Simulation summary

| compound | case | method | remark | result |
|---|---|---|---|---|
| palladium solute at the Σ11[1-10](332) symmetrical tilt grain boundary in face-centered cubic copper | areal solute density 1/1.20 nm⁻² | RPBE | only its sign in r2SCAN was checked against measurements | Δ(2γ_int) per solute atom in the Rice-Wang model, solute in the as-cleaved position (negative = embrittling) 0.10 eV |
| Cl replacing Si at the coincidence interface between Si-terminated NiSi₂(111) and Si-terminated 3C-SiC(111) | one impurity atom per 1.13 nm², near-coincidence match of 9:13 surface cells, in-plane rotation 13.9°, misfit accommodated by straining SiC 2.9% and 2.9% | r2SCAN | this method missed its lab check; an idealized interface, with no sites tried inside the SiC; the conductor would break within itself first; includes a transfer of charge that parted faces wouldn't have | effect of solute on work of separation, per solute atom, Rice-Wang (positive = cohesion-enhancing, negative = embrittling), SiC-side fracture surface carrying the solute -3.35 eV; change in Griffith work of interfacial separation due to the solute, per unit area, solute on the SiC free surface after cleavage -0.47 J m⁻² |
| Sn substituting for Al at the Σ3 (112)[1-10] symmetric tilt grain boundary in CsCl-type IrAl | one solute atom per 0.88 nm² | r2SCAN | not checked against measurements | Rice-Wang strengthening energy per solute atom (positive = strengthening, negative = embrittling), solute in its most stable site on either fracture surface -2.28 eV; ΔW_sep per unit area with the solute on its preferred fracture surface, at the most stable site -0.42 J m⁻²; solute segregation energy to the free surface of IrAl, substitutional bulk reference, most favourable site on either fracture surface (negative favours segregation) -3.29 eV |
| Co substituting for Al at the coincidence interface of RhAl(110) with O-terminated α-quartz SiO2(0001) | one solute atom per 1.25 nm², matched at 10:6 surface cells, rotated by 0°, SiO2 strained by 0.9% and -1.1% | RPBE | the same calculation in r2SCAN missed its lab check; an idealized interface, with no sites tried inside the SiO2; the partner has distorted; the conductor would break within itself first; the fracture surfaces are metastable; the bare oxygen-rich face may have a lower form | effect of solute on work of separation, per solute atom, Rice-Wang (positive = cohesion-enhancing, negative = embrittling), RhAl-side fracture surface carrying the solute -0.89 eV |